DFT results

r2SCAN meta-GGA run on amorphous phase of InGaZnO4 (3 K/ps quench), Zn atom (neighbours O at 1.97, 2.02, 2.04 and 2.06 Å; nearest metal Zn at 2.80 Å; 4.6 Å from the defect) at an O vacancy (charge +1; the missing O was bonded to 1 Ga and 3 Zn; nearest metals Ga at 1.8 Å, Zn at 2.1 Å, Zn at 2.9 Å, Zn at 3.1 Å and Ga at 3.3 Å) (remark: a learned potential made the glass; it may ionize in a larger cell; this form is never the stable one in HSE06) finished: net s spin on the atom (in its PAW sphere) = 0.004 electrons, net p spin on the atom (in its PAW sphere) = 0.002 electrons, net d spin on the atom (in its PAW sphere) = 0.002 electrons
HSE06 on r2SCAN geometries run on amorphous gallium zinc oxide with an atomic Ga:Zn ratio of 1:1, Ga atom (neighbours O at 1.87, 1.91, 1.92, 2.01 and 2.06 Å; nearest metal Ga at 3.11 Å; 3.82 Å from the defect) at interstitial H (charge 0; as H on metal; nearest metals Zn at 1.8 Å, Ga at 2.6 Å, Ga at 2.7 Å, Ga at 2.8 Å and Ga at 2.9 Å) (remark: a learned potential made the glass; this form is never the stable one in HSE06) finished: net s spin on the atom (in its PAW sphere) = -0.001 electrons, net p spin on the atom (in its PAW sphere) = 0.000 electrons, net d spin on the atom (in its PAW sphere) = 0.001 electrons
LAK on r2SCAN geometries run on amorphous In-Ga-Zn oxide (In:Ga:Zn = 3:2:1), In atom (neighbours O at 2.08, 2.11, 2.12 and 2.18 Å; nearest metal Zn at 2.96 Å; 2.19 Å from the defect) with the most spin in its sphere at an O vacancy holding one H (charge 0; as H on metal; the missing O was bonded to 1 In, 1 Ga and 1 Zn; nearest metals Zn at 1.9 Å, Ga at 1.9 Å, In at 2.2 Å, Ga at 3.3 Å and Ga at 3.8 Å) (remark: a learned potential made the glass; this form is never the stable one in HSE06) finished: net s spin on the atom (in its PAW sphere) = 0.075 electrons, net p spin on the atom (in its PAW sphere) = 0.064 electrons, net d spin on the atom (in its PAW sphere) = 0.008 electrons
r2SCAN meta-GGA run on amorphous indium gallium oxide with an atomic In:Ga ratio of 1:2, O atom (neighbours Ga at 1.89 Å (which has 4 O), Ga at 2.01 Å (5 O), In at 2.16 Å (5 O), In at 2.37 Å (3 O); 4.93 Å from the defect) at an O vacancy holding one H (charge 0; as H on metal; the missing O was bonded to 2 In and 1 Ga; nearest metals Ga at 1.6 Å, In at 2.2 Å, In at 2.7 Å, Ga at 3.1 Å and Ga at 3.4 Å) (remark: a learned potential made the glass; this form is never the stable one in HSE06) finished: net s spin on the atom (in its PAW sphere) = 0.009 electrons, net p spin on the atom (in its PAW sphere) = 0.051 electrons
r2SCAN meta-GGA run on amorphous In-Ga-Zn oxide (In:Ga:Zn = 2:1:1), Zn atom (neighbours O at 1.87, 1.95, 1.97 and 2.12 Å; nearest metal Zn at 2.87 Å; 4.55 Å from the defect) at interstitial H (charge 0; as H on metal; nearest metals In at 1.9 Å, Ga at 2.5 Å, In at 3.0 Å, Zn at 3.2 Å and In at 3.3 Å) (remark: a learned potential made the glass; the structure isn't a minimum in HSE06; this form is never the stable one in HSE06) finished: net s spin on the atom (in its PAW sphere) = -0.001 electrons, net p spin on the atom (in its PAW sphere) = 0.001 electrons, net d spin on the atom (in its PAW sphere) = 0.009 electrons
LAK on r2SCAN geometries run on amorphous gallium zinc oxide with an atomic Ga:Zn ratio of 5:1, O atom (neighbours Ga at 1.90 Å (which has 6 O), Ga at 1.93 Å (5 O), Ga at 2.10 Å (6 O), Zn at 2.13 Å (4 O); 2.58 Å from the defect) at interstitial H (charge 0; as H on metal; nearest metals Zn at 1.8 Å, Zn at 2.3 Å, Ga at 2.5 Å, Ga at 2.9 Å and Ga at 3.1 Å) (remark: a learned potential made the glass; this form is never the stable one in HSE06) finished: net s spin on the atom (in its PAW sphere) = 0.002 electrons, net p spin on the atom (in its PAW sphere) = 0.059 electrons
HSE06 on r2SCAN geometries run on amorphous Ga2O3, Ga atom (neighbours O at 1.86, 1.87, 1.88 and 1.92 Å; nearest metal Ga at 2.87 Å; 2.36 Å from the defect) at an O vacancy holding two H (charge +1; as one H on metal and a hydroxyl; the missing O was bonded to 3 Ga; nearest metals Ga at 2.0 Å, Ga at 2.2 Å, Ga at 2.6 Å, Ga at 2.7 Å and Ga at 2.9 Å) (remark: a learned potential made the glass; this form is never the stable one in HSE06) finished: net s spin on the atom (in its PAW sphere) = 0.010 electrons, net p spin on the atom (in its PAW sphere) = 0.011 electrons, net d spin on the atom (in its PAW sphere) = 0.008 electrons
LAK on r2SCAN geometries run on a-InGaZnO (In:Ga:Zn = 10:1:1), O atom (neighbours Ga at 1.81 Å (which has 3 O), In at 2.11 Å (6 O), In at 2.15 Å (6 O); 3.21 Å from the defect) at an O vacancy (charge +1; the missing O was bonded to 2 In and 1 Ga; nearest metals Ga at 2.0 Å, In at 2.3 Å, In at 2.7 Å, Zn at 3.6 Å and Ga at 3.8 Å) (remark: a learned potential made the glass; this form is never the stable one in HSE06) finished: net s spin on the atom (in its PAW sphere) = 0.007 electrons, net p spin on the atom (in its PAW sphere) = 0.066 electrons
HSE06 on r2SCAN geometries run on a-InGaZnO (In:Ga:Zn = 5:1:6), O atom (neighbours Ga at 1.88 Å (which has 4 O), Zn at 1.95 Å (3 O), Zn at 2.10 Å (5 O), In at 2.14 Å (5 O); 2.62 Å from the defect) at an O vacancy (charge +1; the missing O was bonded to 1 In, 1 Ga and 2 Zn; nearest metals Zn at 1.8 Å, Zn at 1.8 Å, In at 2.6 Å, Ga at 2.9 Å and Zn at 3.5 Å) (remark: a learned potential made the glass; it may ionize in a larger cell; this form is never the stable one in HSE06) finished: net s spin on the atom (in its PAW sphere) = 0.007 electrons, net p spin on the atom (in its PAW sphere) = 0.036 electrons
HSE06 on r2SCAN geometries run on a-InGaZnO (In:Ga:Zn = 1:3:6), O atom (neighbours Zn at 1.89 Å (which has 4 O), In at 2.03 Å (4 O), In at 2.06 Å (6 O); 3.86 Å from the defect) at an O vacancy (charge +1; the missing O was bonded to 1 In, 1 Ga and 1 Zn; nearest metals In at 2.1 Å, Ga at 2.2 Å, Zn at 2.4 Å, Zn at 3.2 Å and Ga at 3.2 Å) (remark: a learned potential made the glass; it may ionize in a larger cell; this form is never the stable one in HSE06) finished: net s spin on the atom (in its PAW sphere) = 0.004 electrons, net p spin on the atom (in its PAW sphere) = 0.039 electrons
r2SCAN meta-GGA run on amorphous gallium zinc oxide with an atomic Ga:Zn ratio of 2:1, O atom (neighbours Ga at 1.85 Å (which has 3 O), Ga at 1.86 Å (4 O), Zn at 1.90 Å (4 O); 2.89 Å from the defect) at an O vacancy (charge +1; the missing O was bonded to 2 Ga and 1 Zn; nearest metals Ga at 1.6 Å, Zn at 2.0 Å, Ga at 2.5 Å, Zn at 2.9 Å and Ga at 3.1 Å) (remark: a learned potential made the glass; this form is never the stable one in HSE06) finished: net s spin on the atom (in its PAW sphere) = 0.005 electrons, net p spin on the atom (in its PAW sphere) = 0.042 electrons
LAK on r2SCAN geometries run on amorphous In-Ga oxide (In:Ga = 1:5), Ga atom (neighbours O at 1.82, 1.88, 1.88 and 1.88 Å; nearest metal Ga at 3.02 Å; 4.72 Å from the defect) at an O vacancy holding one H (charge 0; as H on metal; the missing O was bonded to 1 In and 2 Ga; nearest metals Ga at 1.9 Å, In at 2.1 Å, Ga at 2.1 Å, Ga at 3.1 Å and Ga at 3.6 Å) (remark: a learned potential made the glass; this form is never the stable one in HSE06) finished: net s spin on the atom (in its PAW sphere) = 0.006 electrons, net p spin on the atom (in its PAW sphere) = 0.006 electrons, net d spin on the atom (in its PAW sphere) = 0.002 electrons